According to transition-state theory on r2SCAN+rVV10, the reaction C6H13S* → C6H13* + S* at a full inhibitor layer of hexanethiol (bound by HexSH → C6H13S* + ½ H2; 5.7 per nm²) on bare Ru(0001) (1.57 nm² cell) (remark: this method missed its lab check on layers' densities and losses; the products may lie far above their lowest places; with estimated vibrations) has a log10 of the backward rate constant (s⁻¹) at 250 °C of 9.8.
At the transition-state theory on optB88-vdW//r2SCAN+rVV10 level, the reaction [C2H3O2]* + Hf(MeCp)2Me2 → Me* + [C2H3O2]Hf(MeCp)2Me* (Hf(MeCp)2Me2 = dimethylbis(methylcyclopentadienyl)hafnium) at a full inhibitor layer of acetic acid (bound by AcOH → C2H3O2* + ½ H2; 7.4 per nm²) on bare W(110) (1.48 nm² cell, gas at 10 Pa) (remark: not checked against measurements; from a constrained structure, not a true saddle; its electronic state is in doubt; with estimated vibrations) shows a log10[k(250 °C)/s⁻¹] for the adsorbed precursor state reacting of -54.1.
At the HSE06-D3(BJ)//r2SCAN+rVV10 level, the reaction [C6H5N]H* + Zr(NMe2)4 → [C6H5N]Zr(NMe2)3* + HNMe2 (Zr(NMe2)4 = tetrakis(dimethylamido)zirconium) at a full inhibitor layer of aniline (bound by aniline + OH* → C6H6N* + H2O; 2.3 per nm²), less one molecule per cell, on hydroxylated m-ZrO₂(1̄11) with 4.5 bridging OH/nm² (1.33 nm² cell) (remark: not checked against measurements) shows an energy of the transition state with respect to the separated reactants of -1.07 eV, an activation barrier from the adsorbed state of 1.24 eV, an energy change of reaction from isolated reactants to adsorbed products of -2.21 eV and an overall reaction energy, separated reactants to separated products of -2.80 eV.
At the transition-state theory on rev-vdW-DF2//r2SCAN+rVV10 level, bis(ethylcyclopentadienyl)ruthenium adsorbed on a full inhibitor layer of aniline (bound by aniline → C6H6N* + H*; 1.4 per nm²) on dried amorphous SiO₂ surface exposing strained Si sites (free OH density 1.4 nm⁻²) (1.45 nm² cell) (remark: not checked against measurements; one patch of a glass that a learned potential made; the slab has a lower form; with estimated vibrations) shows an activation energy of non-dissociative desorption at 250 °C (Arrhenius) of 0.74 eV, a log10(k_des/s⁻¹) for molecular desorption at 150 °C of 9.4, a log10(k_des/s⁻¹) for molecular desorption at 250 °C of 11.1 and a log10(k_des/s⁻¹) for molecular desorption at 350 °C of 12.2.